Simulation summary

[r²SCAN with HSE06 band edges] rutile TiO2 (P42/mnm), interstitial Cu (remark: a lower state may be missing; such peaks were too low in GaN): peak emission energy Eem for hole capture at charge +1 (if radiative) = 1.17 eV
[r²SCAN with HSE06 band edges] beta-Si3N4 (P63/m), C on N's site, on the 2c site with 3 Si neighbours at a mean 1.73 Å (remark: such peaks were too low in GaN; this method missed its lab check on levels): Eem (radiative e⁻ capture, initial charge 0) = 2.31 eV
[r²SCAN with HSE06 band edges + a polaron self-interaction correction] B-niobia (C2/c, #15), H_O, on the 8f site with 2 Nb neighbours at a mean 1.94 Å (remark: such peaks were too low in GaN; this method missed its lab check on levels): peak emission energy Eem for hole capture at charge 0 (if radiative) = 2.90 eV
[r²SCAN with HSE06 band edges] 3C-carborundum, As_i (remark: a lower state may be missing; the guest may have taken a host atom's site; such peaks were too low in GaN): peak emission energy Eem for hole capture at charge +1 (if radiative) = 0.86 eV
[r²SCAN with HSE06 band edges] alpha-Al2O3 (R-3c), interstitial Zn (remark: a lower state may be missing; such peaks were too low in GaN): peak emission energy Eem for hole capture at charge 0 (if radiative) = 4.94 eV
[r²SCAN+rVV10 with HSE06 band edges] 3R-molybdenum(IV) sulfide, Al_Mo (remark: the carriers may be the host's own; such peaks were too low in GaN; this method missed its lab check on levels): Eem (radiative e⁻ capture, initial charge 0) = 0.97 eV
[r²SCAN with HSE06 band edges] hafnon (hafnium orthosilicate), Ru_Hf (remark: such peaks were too low in GaN): Eem (radiative e⁻ capture, initial charge 0) = 3.16 eV
[r²SCAN with HSE06 band edges] o-hafnium dioxide (Pca21, #29), Si_Hf (remark: such peaks were too low in GaN): peak emission energy Eem for hole capture at charge -1 (if radiative) = 2.70 eV
[r²SCAN with HSE06 band edges] monoclinic ZrO2 (P21/c), Nb on Zr's site (remark: such peaks were too low in GaN; this method missed its lab check on levels): peak emission energy Eem for hole capture at charge 0 (if radiative) = 3.12 eV
[r²SCAN with HSE06 band edges] orthorhombic lead zirconium oxide, Ag_Pb, on the 4h site with 8 O neighbours at a mean 2.73 Å (remark: such peaks were too low in GaN; this method missed its lab check on levels): Eem (radiative e⁻ capture, initial charge +1) = 1.78 eV
[r²SCAN with HSE06 band edges + a polaron self-interaction correction] rhombohedral IGZO (R3m, #160), Na_In (remark: such peaks were too low in GaN): Eem (radiative e⁻ capture, initial charge -1) = 1.14 eV
[r²SCAN with HSE06 band edges] HfZrO4 (P21), interstitial P, an ordered alloy (remark: a lower state may be missing; such peaks were too low in GaN): peak emission energy Eem for hole capture at charge -1 (if radiative) = 1.80 eV
[r²SCAN with HSE06 band edges] magnesium aluminum oxide spinel (Fd-3m, #227), As_O (remark: such peaks were too low in GaN; this method missed its lab check on levels): peak emission energy Eem for hole capture at charge -1 (if radiative) = 3.17 eV
[r²SCAN with HSE06 band edges] wurtzite GaN (P63mc), Mn on Ga's site (remark: such peaks were too low in GaN; this method missed its lab check on levels): Eem (radiative e⁻ capture, initial charge +1) = 1.20 eV
[r²SCAN with HSE06 band edges] B-tantalum(V) oxide, Cu_i (remark: a lower state may be missing; such peaks were too low in GaN): peak emission energy Eem for hole capture at charge +1 (if radiative) = 1.31 eV
[r²SCAN with HSE06 band edges] alpha-tellurium(IV) oxide, Nb_Te (remark: such peaks were too low in GaN; this method missed its lab check on levels): peak emission energy Eem for hole capture at charge -1 (if radiative) = 1.66 eV